Simulation summary

According to r²SCAN, CsCdVO4 in P21, monoclinic has a mean Bader basin volume (Cs) of 36.9 Å³, a mean Bader basin volume (Cd) of 17.6 Å³, a mean Bader basin volume (V) of 7.6 Å³ and a mean Bader basin volume (O) of 18.1 Å³.
According to r²SCAN+rVV10, C3H5KN2O5 in Pnnm, orthorhombic has a mean Bader basin volume (K) of 17.8 Å³, a mean Bader basin volume (C) of 4.8 Å³, a mean Bader basin volume (O) of 17.1 Å³, a mean Bader basin volume (N) of 15.2 Å³ and a mean Bader basin volume (H) of 2.1 Å³.
At the r²SCAN+rVV10 level, Na6SrBr8 in Fm-3m, cubic shows a mean Bader basin volume (Na) of 9.6 Å³, a mean Bader basin volume (Sr) of 18.5 Å³ and a mean Bader basin volume (Br) of 42.7 Å³.
According to r²SCAN, Pd9Cu2In in P4/mmm has a mean Bader basin volume (Pd) of 15.6 Å³, a mean Bader basin volume (Cu) of 11.3 Å³ and a mean Bader basin volume (In) of 14.2 Å³.